Computed values

reaction CHC* → CH* + C* on Co/Si-terminated CoSi(100) precovered with 12.8 Si per nm², A = 1.17 nm²; r²SCAN+rVV10//rev-vdW-DF2 (remark: the same calculation in rev-vdW-DF2 missed its lab check on clean surfaces' barriers; the barrier may be too high, as the path starts above the reactants' lowest state; the slab's lower magnetic state isn't used); intrinsic activation energy of the surface step, from the adsorbed reactant 1.37 eV; TS energy shift, covered minus clean surface, gas-referenced -0.08 eV
scission of COOH* into CO₂* and H* on Si-terminated MnP-type RhSi(011) (cell axes ordered b < a < c); rev-vdW-DF2 (remark: this method missed its lab check); intrinsic activation energy of the surface step, from the adsorbed reactant 0.74 eV
the reaction Mo(C2H4)F5* → MoF5* + C2H4* on Mo(110); r²SCAN+rVV10//rev-vdW-DF2 (remark: the same calculation in rev-vdW-DF2 missed its lab check); intrinsic activation energy of the surface step, from the adsorbed reactant 0.03 eV
reaction cyclo[CH(SiH3)CHCHCHCH]* → (Cp)* + SiH3* on Sc/Si-terminated ScSi(010) (axes c < a < b); r²SCAN+rVV10//rev-vdW-DF2 (remark: the same calculation in rev-vdW-DF2 missed its lab check; the program warned about an electronic state); intrinsic activation energy of the surface step, from the adsorbed reactant 0.44 eV
reaction Cu(C2H4)* → Cu* + C2H4* on Al-terminated θ-CuAl2(001); optB88-vdW//rev-vdW-DF2 (remark: the same calculation in rev-vdW-DF2 missed its lab check); intrinsic activation energy of the surface step, from the adsorbed reactant 0.11 eV
the reaction Ti(N(CH3)2)2* → Ti(N(CH3)2)* + N(CH3)2* on Si/Ti-terminated Ti5Si3(0001); rev-vdW-DF2 (remark: this method missed its lab check; the program warned about an electronic state); intrinsic activation energy of the surface step, from the adsorbed reactant 0.64 eV
surface reaction SiH₃SiH_ads → SiH₃_ads + SiH_ads on tetragonal MoSi₂(112), Si termination; RPBE//rev-vdW-DF2; intrinsic activation energy of the surface step, from the adsorbed reactant 0.66 eV
elementary step CNH* → CN* + H* on the Si-terminated (210) surface of TiSi (cell with b < c < a); optB88-vdW//rev-vdW-DF2 (remark: the same calculation in rev-vdW-DF2 missed its lab check); intrinsic activation energy of the surface step, from the adsorbed reactant 1.04 eV
dissociation of SiI₃N(C(CH₃)(NCH(CH₃)₂))(CH(CH₃)₂)* into iPr-amd* and SiI₃* on Si-terminated NiSi₂(111), iPr-amd: N,N'-diisopropylacetamidinate; optB88-vdW//rev-vdW-DF2 (remark: the same calculation in rev-vdW-DF2 missed its lab check; a lower, chelated state may have been missed); intrinsic activation energy of the surface step, from the adsorbed reactant 1.59 eV
dissociation of adsorbed BHF into adsorbed BH and F on Ir(111); RPBE//rev-vdW-DF2 (remark: only an estimate, as no saddle converged); intrinsic activation energy of the surface step, from the adsorbed reactant 1.02 eV
dissociation of adsorbed CH₃CHCH₂ into adsorbed CH₃CHCH and H on the Co/Si-terminated CoSi₂(110) surface; rev-vdW-DF2 (remark: this method missed its lab check; the barrier may be too low, as DFT didn't follow the whole path); intrinsic activation energy of the surface step, from the adsorbed reactant 1.00 eV; TS energy vs. gas-phase reactant -0.36 eV
Co(CO)(NO)* → Co(NO)* + CO* on Co(0001); optB88-vdW//rev-vdW-DF2 (remark: the same calculation in rev-vdW-DF2 missed its lab check; a ligand is bound by another atom than usual); intrinsic activation energy of the surface step, from the adsorbed reactant 0.32 eV
Al(C₂H₅)F₂_ads → Al(C₂H₅)F_ads + F_ads on aluminum-terminated Al₃Ta(110); optB88-vdW//rev-vdW-DF2 (remark: the same calculation in rev-vdW-DF2 missed its lab check; the top lies below the separated reactants or products); intrinsic activation energy of the surface step, from the adsorbed reactant 0.68 eV; TS energy vs. gas-phase reactant -1.52 eV
the reaction TiCpCl3* → TiCl3* + (Cp)* on Al-terminated Al3Ti(110); rev-vdW-DF2 (remark: this method missed its lab check; only an estimate, as no saddle converged); intrinsic activation energy of the surface step, from the adsorbed reactant 0.60 eV; TS energy vs. gas-phase reactant -0.33 eV
reaction Al(CH3CH(CH2)CH3)(iPr-amd)* → Al(iPr-amd)* + CH3CH(CH2)CH3* on Al/Co-terminated CoAl(110), iPr-amd: N,N'-diisopropylacetamidinate; RPBE//rev-vdW-DF2 (remark: the top lies below the separated reactants or products); intrinsic activation energy of the surface step, from the adsorbed reactant -0.12 eV
Sc–ligand bond breaking in Sc(CH₃C(CH₂)CH₃)I2* to produce ScI₂* + CH₃C(CH₂)CH₃* on the Al/Sc-terminated Al₃Sc(111) slab; RPBE//rev-vdW-DF2; intrinsic activation energy of the surface step, from the adsorbed reactant 1.03 eV
Ir(CH₂CHCH₂)(ads) → Ir(CH₂CHCH)(ads) + H(ads) on Si-terminated IrSi(011) (axes b < a < c); optB88-vdW//rev-vdW-DF2 (remark: the same calculation in rev-vdW-DF2 missed its lab check; the barrier may be too low, as DFT didn't follow the whole path); intrinsic activation energy of the surface step, from the adsorbed reactant 1.56 eV
SiClF(ads) → SiCl(ads) + F(ads) on Si-terminated PtSi(011) (axes b < a < c); r²SCAN+rVV10//rev-vdW-DF2 (remark: the same calculation in rev-vdW-DF2 missed its lab check); intrinsic activation energy of the surface step, from the adsorbed reactant 0.64 eV
the reaction Pt(CH3)(CO)* → Pt(CH3)* + CO* on Pt(111); r²SCAN+rVV10//rev-vdW-DF2 (remark: the same calculation in rev-vdW-DF2 missed its lab check); intrinsic activation energy of the surface step, from the adsorbed reactant 0.32 eV
ligand dissociation step *Al(N(CH₃)₂)3 → *Al(N(CH₃)₂)2 + *N(CH₃)₂ over the Al–Ir-terminated IrAl (110) facet; rev-vdW-DF2 (remark: this method missed its lab check); intrinsic activation energy of the surface step, from the adsorbed reactant 0.78 eV; TS energy vs. gas-phase reactant -2.18 eV
reaction chd* → cyclo[CH2CHCHCHCHCH]* + H* on Ru/Si-terminated CsCl-type RuSi(110), chd: 1,3-cyclohexadiene; rev-vdW-DF2 (remark: this method missed its lab check); intrinsic activation energy of the surface step, from the adsorbed reactant 0.89 eV; TS energy vs. gas-phase reactant -0.64 eV
reaction AlH2(acac)* → AlH(acac)* + H* on Ni(111), acac: acetylacetonate; rev-vdW-DF2 (remark: this method missed its lab check; a bond is so stretched that an adsorbate may be little more than its pieces; a pose with a barely broken bond is lower); intrinsic activation energy of the surface step, from the adsorbed reactant 0.00 eV
the reaction Mo(NH2)F3* → MoF3* + NH2* on Mo/N-terminated β-Mo2N(001); r²SCAN+rVV10//rev-vdW-DF2 (remark: the same calculation in rev-vdW-DF2 missed its lab check; may include the slab's own magnetism); intrinsic activation energy of the surface step, from the adsorbed reactant 1.54 eV
the reaction MoO2Br* → MoOBr* + O* on Si-terminated Mo3Si(110); r²SCAN+rVV10//rev-vdW-DF2 (remark: the same calculation in rev-vdW-DF2 missed its lab check); intrinsic activation energy of the surface step, from the adsorbed reactant 0.81 eV
dissociation of adsorbed CH₃N(CH₃)CH₂C(CH₂)O into adsorbed CH₃N(CH₂)CH₂C(CH₂)O and H on Cu(111); rev-vdW-DF2 (remark: this method missed its lab check); intrinsic activation energy of the surface step, from the adsorbed reactant 1.26 eV
splitting of AlH(CH₃)₂F* into AlH(CH₃)F* and CH₃* on the RuAl(100) surface with aluminum as the outermost layer; r²SCAN+rVV10//rev-vdW-DF2 (remark: the same calculation in rev-vdW-DF2 missed its lab check; an earlier saddle may be higher); intrinsic activation energy of the surface step, from the adsorbed reactant 0.75 eV
the reaction HCHO* → CH2* + O* on Si-terminated C54-TiSi2(111); r²SCAN+rVV10//rev-vdW-DF2 (remark: the same calculation in rev-vdW-DF2 missed its lab check); intrinsic activation energy of the surface step, from the adsorbed reactant 0.67 eV; TS energy vs. gas-phase reactant -1.06 eV
the reaction Ru(hfac)(CO)2* → Ru(CO)2* + hfac* on Ru(0001), hfac: hexafluoroacetylacetonate; rev-vdW-DF2 (remark: this method missed its lab check; the saddle has no imaginary mode on a rigid slab; the barrier may be too low, as DFT didn't follow the whole path); intrinsic activation energy of the surface step, from the adsorbed reactant 0.63 eV
reaction SiClI* → SiCl* + I* on Si-terminated ZrSi2(021) (axes c < a < b); rev-vdW-DF2 (remark: this method missed its lab check); intrinsic activation energy of the surface step, from the adsorbed reactant 0.13 eV
Al(C₂H₅)₃I* → Al(C₂H₅)₂I* + C₂H₅* reaction on aluminum-terminated γ-TiAl(110); optB88-vdW//rev-vdW-DF2 (remark: the same calculation in rev-vdW-DF2 missed its lab check); intrinsic activation energy of the surface step, from the adsorbed reactant 0.49 eV
Ta(NH)I* → TaI* + NH* on TaN(101̄1) (ε phase, N-term.); optB88-vdW//rev-vdW-DF2 (remark: the same calculation in rev-vdW-DF2 missed its lab check; the saddle has no imaginary mode on a rigid slab); intrinsic activation energy of the surface step, from the adsorbed reactant 0.82 eV
reaction Rh(cyclo[CH2CH2CHCHCH2CHCHCH])(acac)* → Rh(acac)* + cyclo[CH2CH2CHCHCH2CHCHCH]* on Rh(211), acac: acetylacetonate; r²SCAN+rVV10//rev-vdW-DF2 (remark: the same calculation in rev-vdW-DF2 missed its lab check; the slab's lower magnetic state isn't used); intrinsic activation energy of the surface step, from the adsorbed reactant 0.52 eV